- CdZnO2 (P3m1), N substituting for O (next to 1 Cd and 3 Zn), 1 in 18: PBE+D3(BJ) net spin moment of the cell 0.916 μB, largest spin moment on one atom 0.410 μB
- Cr8CN3 (C222): GGA-PBE (remark: doubtful: the average over energy may be far from the value at the Fermi level itself, and can even change the other way) density of states within about 0.4 eV of the Fermi level 0.918 states/eV per atom
- potassium tetrafluoroiodate(III) (Fmmm), Se<sub>I</sub>, site fraction 1/4: GGA-PBEsol substitution energy 0.15 eV
- GaVC2 (R3m), neutral C vacancy (next to 3 Ga and 1 V), 28-atom cell, from the pure elements: GGA-PBEsol (remark: doubtful: it includes the strain energy of another functional's geometry) formation energy 0.38 eV